DFT results

Calculations on an O atom (bonded to 1 In and 2 Zn; 3.08 Å from the defect) at an O vacancy holding one H (charge -1; as H on metal; the missing O was bonded to 1 In, 2 Ga and 1 Zn; nearest metals Ga at 1.8 Å, In at 2.5 Å, Ga at 2.5 Å, Zn at 2.7 Å and Zn at 2.9 Å) in amorphous InGaZnO4 of low density (5.53 g/cm³) with HSE06 on r2SCAN geometries (remark: such values missed their lab check; a learned potential made the glass; it may ionize in a larger cell; metals trap two of the electrons, and in HSE06 such forms are almost never as stable as charge +1; includes a lasting rearrangement of the glass) yield a NQCC C_Q for ¹⁷O of 5.80 MHz.